crystal & system & functional & remark & axial hyperfine parameter b of ⁹¹Zr (defined by A∥ = a + 2b) [MHz] \\
\hline
m-ZrO2 & Se_O defect, charge -1, spin 1/2, on the O site with 3 Zr at a mean 2.09 Å, about C1 symmetry, nucleus: Zr with 7 O at 2.06 to 2.31 Å, 5.59 Å from the atom with the most spin & DD-PBE0 on HSE06 geometries & hardly checked against measurements for such a metal; the orbital term is left out, and may be large; the isotropic part lacks core polarization & 0.29 \\